When the H interstitial (H_{i}) in LaO glass (atomic ratio La:O = 40:60) (site-to-site average) is calculated with HSE06 (remark: this method failed its lab check; a learned potential made the glass), the (+1/0) donor level above the valence band is 4.20 eV, the (+1/0) donor level below the conduction band is 0.56 eV, the (0/-1) acceptor level above the valence band is 2.32 eV, the (0/-1) acceptor level below the conduction band is 2.44 eV, the (+1/-1) transition level above the valence band is 3.26 eV and the (+1/-1) transition level below the conduction band is 1.50 eV.